DFT results

r2SCAN+rVV10 run on tetragonal LaBiSe (space group I4/mmm) finished: states at the Fermi level = 0.086 per eV per atom
r²SCAN run on monoclinic Y4RhSeS2 (space group P2/m) finished: states at the Fermi level = 0.61 per eV per atom
r²SCAN run on Zr3Mo (space group P4/mmm) finished: states at the Fermi level = 1.42 per eV per atom
r2SCAN+rVV10 run on GaGe2Bi (space group I-42d) finished: states at the Fermi level = 0.073 per eV per atom
r²SCAN run on tetragonal La2PdPt4As3 (space group P-4m2) finished: states at the Fermi level = 0.50 per eV per atom
r²SCAN run on orthorhombic Nb2Ni2Al (space group Cmmm) finished: states at the Fermi level = 0.61 per eV per atom
r²SCAN run on GdIr4B4 (space group P42/n) finished: states at the Fermi level = 0.23 per eV per atom
r²SCAN run on tetragonal MgIrPd2B (space group P4/mmm) finished: states at the Fermi level = 0.095 per eV per atom
r2SCAN+rVV10 run on cubic Sr3GaO (space group Pm-3m) finished: states at the Fermi level = 0.43 per eV per atom
r²SCAN run on orthorhombic LaPt4Ga (space group Cmmm) finished: states at the Fermi level = 0.27 per eV per atom
r²SCAN run on Hf2CoB2 (space group P4/mbm) finished: states at the Fermi level = 0.31 per eV per atom
r²SCAN run on trigonal Zr3GaCN (space group P-3m1) finished: states at the Fermi level = 0.36 per eV per atom
r2SCAN+rVV10 run on monoclinic Ba6Te3SI2 (space group C2/m) finished: states at the Fermi level = 0.36 per eV per atom
r²SCAN run on tetragonal TiAg4Zn5 (space group P4/mmm) finished: states at the Fermi level = 0.30 per eV per atom
r²SCAN run on monoclinic La6Ir3Ge (space group P2_1/m) finished: states at the Fermi level = 0.62 per eV per atom
r²SCAN run on cubic SrLaIn4 (space group F-43m) finished: states at the Fermi level = 0.58 per eV per atom
r²SCAN run on tetragonal Ni15PdZn4 (space group P4/mmm) finished: states at the Fermi level = 0.82 per eV per atom
r²SCAN run on orthorhombic ScMg2Rh (space group Cmcm) finished: states at the Fermi level = 0.55 per eV per atom
r²SCAN run on tetragonal Ca2Pd7GaP3 (space group I-4m2) finished: states at the Fermi level = 0.41 per eV per atom
r²SCAN run on tetragonal Sr2In5Sn (space group I4mm) finished: states at the Fermi level = 0.35 per eV per atom
r²SCAN run on orthorhombic Ru3Ga2Ge (space group Cmmm) finished: states at the Fermi level = 0.68 per eV per atom
r²SCAN run on Hf2ZnAl (space group Amm2) finished: states at the Fermi level = 0.59 per eV per atom
r²SCAN run on tetragonal CoAu8 (space group I4/mmm) finished: states at the Fermi level = 0.29 per eV per atom
r²SCAN run on tetragonal Sc4FeAu3 (space group P4/mmm) finished: states at the Fermi level = 0.82 per eV per atom